First-principles data

With v2-sregTM, we obtain for AlPt9Ta2 (No. 123) a density of electronic states g(E) within roughly 0.4 eV on either side of the Fermi level of 0.644 states/eV per atom. With r²SCAN, we obtain for Ni substituting for Ga in Heusler Co2MnGa (Fm-3m) (12.5% Ni) a density of electronic states g(E) within roughly 0.4 eV on either side of the Fermi level of 0.797 states/eV per atom, a spin polarization P close to the Fermi level of -13.73 %, a cell spin magnetic moment of 41.01 Bohr magnetons and a maximum atom-resolved spin moment of 3.111 Bohr magnetons. Calculations on Sn-site Ge in Sn2Ru (No. 140) (doped with 6.25% germanium) with GGA-PBEsol yield a density of electronic states g(E) within roughly 0.4 eV on either side of the Fermi level of 0.654 states/eV per atom. Calculations on Ag3Pt (No. 221) with MS-B86bl yield a density of electronic states g(E) within roughly 0.4 eV on either side of the Fermi level of 0.371 states/eV per atom. Calculations on HfPtGa6 (R-3m) with r²SCAN+SOC yield a density of electronic states g(E) within roughly 0.4 eV on either side of the Fermi level of 0.289 states/eV per atom. Calculations on Pt on a lattice site in V (No. 229) (doped with 6.25% platinum) with HSE yield a density of electronic states g(E) within roughly 0.4 eV on either side of the Fermi level of 1.047 states/eV per atom. Calculations on SnNbS3Se (No. 156) with optB88-vdW yield a density of electronic states g(E) within roughly 0.4 eV on either side of the Fermi level of 0.358 states/eV per atom. With HSE, we obtain for the neutral Ag vacancy in AgIrSc2 (No. 225) (32-atom host supercell) a density of electronic states g(E) within roughly 0.4 eV on either side of the Fermi level of 0.476 states/eV per atom. Calculations on β-SnLi with r²SCAN+D3(BJ)+SOC yield a density of electronic states g(E) within roughly 0.4 eV on either side of the Fermi level of 0.242 states/eV per atom. Calculations on the neutral Cu vacancy (site 2 of 3) in Sn5Cu6Au (No. 187) (36-atom host supercell) with r²SCAN+rVV10 yield a density of electronic states g(E) within roughly 0.4 eV on either side of the Fermi level of 0.355 states/eV per atom. With GFN1-xTB (tight binding), we obtain for Sn-site Si in SnGe9 (No. 119) (substitution level 1/5) a density of electronic states g(E) within roughly 0.4 eV on either side of the Fermi level of 0.073 states/eV per atom. With optB88-vdW, we obtain for Nb-site Pd in WC-type NbN (substitution level 1/18) a density of electronic states g(E) within roughly 0.4 eV on either side of the Fermi level of 0.200 states/eV per atom. Calculations on O-site Cl (site 1 of 4) in Nb5Ba2O9 (No. 123) (substitution level 1/18) with GGA-PBEsol yield a density of electronic states g(E) within roughly 0.4 eV on either side of the Fermi level of 0.272 states/eV per atom. With r²SCAN, we obtain for Ga6Rh4Sr (No. 187) a density of electronic states g(E) within roughly 0.4 eV on either side of the Fermi level of 0.406 states/eV per atom. With GGA-PBEsol, we obtain for Nb-site Si (7-fold site) in Nb5Se4 (No. 87) (substitution level 1/15) a density of electronic states g(E) within roughly 0.4 eV on either side of the Fermi level of 0.524 states/eV per atom. With TPSS, we obtain for Al9Ni4Co2 (No. 146) a density of electronic states g(E) within roughly 0.4 eV on either side of the Fermi level of 0.444 states/eV per atom.